First-principles data

Crystal & System & Theory & Ag 5s component of the MO hosting the attached electron after dissociation of the anion [%] & RMS radius of the excess-electron orbital in the fragmented anion [Å] \\
\hline
gaseous Ag(C2H4) & name: (ethylene)silver & ωB97M-V//ωB97X-D3(BJ) & 99 & 2.3 \\